Computed values

formula & symmetry & functional & bulk modulus B [GPa] \\
\hline
PtNb3Ta2 & Cmmm & MACE-MPA-0 (machine-learned potential) & 205 \\
SnPd3Sr4 & Pmm2 & PET-OMat-S (machine-learned potential) & 32 \\
Al3Ru4Nb & P4/mmm & HISS & 252 \\
TaAg & Cmme & MACE-MPA-0 (machine-learned potential) & 129 \\
Sn5CuSb4 & I4/mmm & PET-OMat-S (machine-learned potential) & 52 \\
Bi4Ag3La3 & I-43d & MACE-MPA-0 (machine-learned potential) & 54 \\
HgAg4Ge2O7 & Cc & MACE-MPA-0+D3(BJ) (machine-learned potential) & 65 \\
Y3Zn2Ga & P-3m1 & SevenNet-0 (machine-learned potential) & 63 \\